{"formula": "ScTiSn", "sg": "P4/nmm, No. 129", "xc": "r2SCAN meta-GGA", "site-averaged Ti spin moment (incl. induced contributions) [μB]": 0.88}
{"formula": "Cu(SCN)₂", "sg": "P-1, No. 2", "xc": "r2SCAN+rVV10", "site-averaged Cu spin moment (incl. induced contributions) [μB]": 1}
{"formula": "CaNiF₄", "sg": "C2/c, No. 15", "xc": "r2SCAN+U", "site-averaged Ni spin moment (incl. induced contributions) [μB]": 2}
{"formula": "MoCo2Zn", "sg": "P4/mmm", "xc": "r2SCAN meta-GGA", "remark": "With all its spins parallel, the crystal lies 55 meV per spin above this order in r2SCAN, which is far less than in the model. So its spins don't follow the model, and none of these values can be relied on", "site-averaged Co spin moment (incl. induced contributions) [μB]": 1.42}
{"formula": "Li₂WCl₆", "sg": "R-3, No. 148", "xc": "r2SCAN+U+rVV10", "site-averaged W spin moment (incl. induced contributions) [μB]": 2}
{"formula": "NiCrO4·H2O", "sg": "C2/c", "xc": "r2SCAN+U", "site-averaged Ni spin moment (incl. induced contributions) [μB]": 2}
{"formula": "BaEuZnTe₃", "sg": "Cmcm, No. 63", "xc": "r2SCAN+U", "site-averaged Eu spin moment (incl. induced contributions) [μB]": 6.96}
{"formula": "GeV₂O₄F₂", "sg": "Pnma, No. 62", "xc": "r2SCAN meta-GGA", "site-averaged V spin moment (incl. induced contributions) [μB]": 1.93}
{"formula": "monoclinic FeAsO₄", "xc": "r2SCAN+U", "site-averaged Fe spin moment (incl. induced contributions) [μB]": 5}
{"formula": "Y₄ScAl₂", "sg": "R-3m, No. 166", "xc": "r2SCAN meta-GGA", "site-averaged Sc spin moment (incl. induced contributions) [μB]": 1}
{"formula": "Tl₂RuCl₄F₂", "sg": "C2/m, No. 12", "xc": "r2SCAN+rVV10", "site-averaged Ru spin moment (incl. induced contributions) [μB]": 2}
{"formula": "La₈FeGa₂", "sg": "C2/m, No. 12", "xc": "r2SCAN meta-GGA", "site-averaged Fe spin moment (incl. induced contributions) [μB]": 1.67}